{"compound": "HfTaFe2Sb2", "space_group": "I-42d", "method": "PBE", "density [g/cm³]": 10.79, "energy above competing phases [meV/atom]": 10, "cohesive energy [eV/atom]": 5.28, "states at Fermi level [per eV per atom]": 0.90}
{"compound": "lithium aluminum disulfide", "space_group": "P3_221, No. 154", "method": "r2SCAN", "calculated band gap [eV]": 4.20}
{"compound": "As2CeCoRu", "space_group": "Cmme, No. 67", "method": "r2SCAN", "largest atomic moment [μB]": 1.30, "magnetisation [T]": 0.00, "size of the spin polarisation at Fermi level [%]": 0.0, "lead of parallel spins over the best other order [meV per magnetic atom]": -25}
{"compound": "copper(I) bromide-IV", "method": "AFQMC on cohesion (with the RPA's size correction)", "cohesive energy by AFQMC [eV per atom]": 2.94, "share of the cohesive energy that comes from correlation [%]": 48, "experiment": "CuBr (F-43m): cohesive energy = 132.8 kcal/mol"}
{"compound": "AlAs4CuGe2", "space_group": "I-42m, No. 121", "method": "r2SCAN", "density [g/cm³]": 5.01, "energy above competing phases [meV/atom]": 21, "cohesive energy [eV/atom]": 3.52, "states at Fermi level [per eV per atom]": 0.04}
{"compound": "NeCoF3", "space_group": "Cmmm", "method": "r2SCAN+U", "density [g/cm³]": 4.02, "energy above competing phases [meV/atom]": 45}
{"compound": "LaMn2Au4", "space_group": "I4/mmm", "method": "r2SCAN", "density [g/cm³]": 12.66, "energy above competing phases [meV/atom]": -19, "cohesive energy [eV/atom]": 4.05, "states at Fermi level [per eV per atom]": 0.56}
{"compound": "Li2RuO3", "space_group": "C2/m", "method": "r2SCAN", "density [g/cm³]": 5.12, "energy above competing phases [meV/atom]": -12, "cohesive energy [eV/atom]": 4.71, "states at Fermi level [per eV per atom]": 0.06}